compound; system; theory; remark; polycrystalline bulk modulus in the Hill approximation [GPa]; isotropic aggregate shear modulus, (G_V + G_R)/2 [GPa]
HfO2:(Si,Sn) in the polar Pca2₁ phase, on 6.25% and 6.25% of cation sites respectively; fully relaxed Hf28Si2Sn2O64 supercell, one special quasi-random structure; DFT (PBEsol); "not checked against measurements; the polar phase is strongly distorted; uncertain, as one strain is very soft"; 136; 59
Sr-doped t-Hf0.5Zr0.5O2 (P42/nmc) with 3.12% cation substitution, 1.56% charge-compensating and 1.56% uncompensated O vacancies per O site; fully relaxed Zr16Hf15SrO62 supercell, one special quasi-random structure; r²SCAN+rVV10; "not checked against measurements; the tetragonal cell is distorted, and is tetragonal only on average"; 205; 80